{"formula": "Sb₆STe₈", "sg": "Cm", "case": "2D slab, 2 layers", "xc": "HSE06+D3", "remark": "doubtful", "ionization potential [eV]": 5.27}